1. Cr2PdAu6 [C2/m]: r2SCAN C44 58.4 GPa, C55 46.2 GPa, C66 57.1 GPa, C15 6.7 GPa, C25 -3.0 GPa, C35 7.1 GPa
2. AcScNpO6 [P-31c]: r2SCAN total magnetic moment per atom 0.11 μ_B/atom
3. La4Co2Rh [I-42d]: r2SCAN reflectance at a wavelength of 450 nm 59 %, reflectance at a wavelength of 550 nm 59 %, reflectance at a wavelength of 633 nm 64 %, reflectance at a wavelength of 650 nm 64 %
4. PrCo3Ga2 intermetallic [P6/mmm]: r2SCAN (remark: 4f moments left out) d ln μ/d ln V of the magnetic moment μ 1.71, incompressibility K 118 GPa
5. YVMnGe2 [I-4m2]: r2SCAN Fermi-level density of states 0.69 per eV per atom
6. scandium chromium oxide (Sc6CrO12) [R-3]: r2SCAN conduction-band effective mass parallel to the ab plane 11 m_0, electron effective mass along the c axis 2.9 m_0
7. SbAs2Se6 [C2/c]: r²SCAN+rVV10 bulk modulus B0 29 GPa
8. Rb2KF3 [Immm]: r2SCAN E_form -2.88 eV per atom
9. Sc6Mg2CS [Fm-3m]: r2SCAN electron occupation of the 3d subshell per scandium atom 1.9, centre of gravity of the occupied Sc 3d states with respect to the Fermi energy -1.36 eV, electron occupation of the 2p subshell per carbon atom 3.5, centre of gravity of the occupied C 2p states with respect to the Fermi energy -2.92 eV, electron occupation of the 3p subshell per sulfur atom 4.7, centre of gravity of the occupied S 3p states with respect to the Fermi energy -5.52 eV
10. cesium silver copper fluoride (Cs3Ag2CuF9) [C2/m]: r²SCAN+U E_form -2.17 eV per atom
11. sodium scandium zirconium oxide (NaScZrO4) [Pmc2_1]: r2SCAN ΔE(VB1–VB2) 0.00 eV
12. Ti2InC [R-3m]: r2SCAN mean Bader effective charge QB of Ti 1.48 e, mean Bader effective charge QB of In -0.84 e, mean Bader effective charge QB of C -2.13 e
13. cesium sodium zirconium iodide (Cs2NaZrI6) [C2/m]: r²SCAN+rVV10 hole eff. mass (19° from ab-plane normal) 1.6 m_0, mh* along b 2.5 m_0
14. scandium osmium boride (ScOsB2) [Pnma]: r2SCAN (remark: metallic, and in good metals electrons carry most of the heat) ratio of bulk to shear moduli (K/G) 1.73, compressional wave velocity 6.71 km/s, vt 3.84 km/s, average sound speed v_avg 4.26 km/s, T_Debye 566 K, κph,min 1.6 W m⁻¹ K⁻¹
15. TlInGeF6 [P3m1]: r2SCAN me* 0.56 m_0
16. ordered Ta0.8125Nb0.1875 [Amm2]: r2SCAN lightness (L*) 70, color coordinate a* 9, yellowness (b*) -4, CIELAB chroma C* 10
17. potassium copper chloride (K3Cu2Cl9) [P-3m1]: r2SCAN mean Bader effective charge QB of K 0.89 e, mean Bader effective charge QB of Cu 1.10 e, mean Bader effective charge QB of Cl -0.54 e
18. AcIBr2 [Cmcm]: r²SCAN+rVV10 me* 0.60 m_0
19. AgHgSeCl [Pbam]: r²SCAN+rVV10 electron occupation of the 3p subshell per chlorine atom 5.7, Cl 3p-band center vs. VBM (occupied states) -2.62 eV
20. NbCd3 [Pm-3m]: r2SCAN lightness (L*) 72, color coordinate a* -5, yellowness (b*) 1, CIELAB chroma C* 5
21. BaPd2In2 intermetallic [C2/m]: r2SCAN spectral position of the reflectivity minimum 400 nm, reflectivity at the bottom of the spectral dip 36 %
22. sodium indium technetium oxide (Na3In3TcO8) [R-3m]: HSE06 calculated energy band gap 2.93 eV
23. Bi(TeO3)F [Pca21]: r2SCAN bulk modulus B0 60 GPa
24. MgTaCo2 intermetallic [P4/mmm]: r2SCAN largest sphere-integrated spin magnetic moment 1.26 Bohr magnetons